At the optPBE-vdW level, a film, in (100) orientation, of Fe10Si (about 10 Å thick, with nickel in place of the outermost iron) shows a density of electronic states g(E) within roughly 0.2 eV on either side of the Fermi level of 1.042 states/eV per atom, a spin polarisation of the electronic states near the Fermi level of -26.04 % and a largest on-site spin moment of 2.718 Bohr magnetons.
According to r2SCAN, a neutral Al interstitial in Sr2In2Al (C2/m) (30-atom cell) has a density of electronic states g(E) within roughly 0.4 eV on either side of the Fermi level of 0.433 states/eV per atom.
According to r2SCAN, the neutral H_i defect in ordered In0.25Al0.75P (No. 6) (32-atom supercell, elemental reference states) has an energy of formation of 1.84 eV.
According to MACE-MPA-0 (machine-learned potential), the neutral Xe_i defect in Ag2Al3 (No. 166) (35-atom cell, Al-rich growth conditions) has an energy of formation of 3.49 eV.
At the WC level, SC16 GaAs (0 0 1) (6.9 Å thick) (remark: doubtful: it includes the strain energy of another functional's geometry) shows a γ_surf of 0.38 J m-2. In experiments on GaAs (zinc-blende, F-43m), the surface energy is 0.86 J/m² ((110) face).
According to HSE06, Mg3N2 (10-10) (No. 194) (6.0 Å thick) has a computed bandgap of 1.37 eV. When bulk Mg3N2 (anti-bixbyite, Ia-3) is measured, the band gap is 2.8 eV.
At the r²SCAN+SOC level, IrGe4 (0 0 1) (No. 68) (11.4 Å thick) (remark: doubtful: it includes the strain energy of another functional's geometry) shows a γ_surf of 1.13 J m-2.
At the r2SCAN level, the (101) surface of SrCa2Ga2 (P4/mbm) (7.7 Å film) (remark: doubtful) shows a density of electronic states g(E) within roughly 0.2 eV on either side of the Fermi level of 0.583 states/eV per atom.
According to LDA, SrPtWO6 (P312) has a reciprocal of the direction-averaged inverse hole effective mass of 1.512 m0.
According to LDA, Cu3NiTe2Se2 (No. 35) (remark: doubtful: it includes the strain energy of another functional's geometry) has an E_f of -0.03 eV/atom.
According to HSE06, BaPd4Ge4 (0 0 1) (No. 87) (7.2 Å thick) (remark: doubtful: it includes the strain energy of another functional's geometry) has a γ_surf of 0.75 J m-2.
According to MN12-SX, Y substituting for Hf in Hf2Cr3Si (P63/mmc) (25% Y) has a density of electronic states g(E) within roughly 0.4 eV on either side of the Fermi level of 0.678 states/eV per atom.
At the HSE06 level, the (100) surface of Mg2Si (P4/nmm) (8.3 Å film) shows a density of electronic states g(E) within roughly 0.2 eV on either side of the Fermi level of 0.142 states/eV per atom.
According to LDA, RuIr2Co2 (10-10) (No. 164) (4.6 Å thick) has a density of electronic states g(E) within roughly 0.2 eV on either side of the Fermi level of 1.509 states/eV per atom, a spin polarisation of the electronic states near the Fermi level of -35.99 % and a largest on-site spin moment of 1.842 Bohr magnetons.
According to HSE06, Ge6SiC (11-20) (No. 160) (3.8 Å thick) (remark: doubtful: it includes the strain energy of another functional's geometry) has a γ_surf of 0.63 J m-2.
At the PBEsol level, the (110) surface of ScZrZn2 (P4/mmm) (11.5 Å film) shows a vacuum work function of 3.94 eV.